Calculated properties

When Cs2CeTm2S6 (C2/m) is calculated with r2SCAN+rVV10, the electron occupation of the 5p subshell per cesium atom is 6.0, the centre of gravity of the occupied Cs 5p states with respect to the top of the valence band is -7.55 eV, the electron occupation of the 5d subshell per cerium atom is 2.1, the electron occupation of the 4f subshell per cerium atom is 1.0, the centre of gravity of the occupied Ce 4f states with respect to the top of the valence band is -0.50 eV and the electron occupation of the 5d subshell per thulium atom is 1.8.
When CeAg3F8 (R-3m) is calculated with DFT (r2SCAN), the E_form is -2.38 eV atom⁻¹.